Ta3Cr2AlB5 (P63/mmc) was studied in DFT-PBE, where its length of lattice vector a equals 3.327 Å and its unit-cell edge length c equals 27.11 Å.